Simulation summary

double perovskite LiPr₂OsO₆; HSE06 hybrid DFT (remark: 4f levels left out); calculated least direct gap: 2.42 eV
Ba2CdTe3 [Pnma]; HSE06 hybrid DFT; calculated least direct gap: 2.20 eV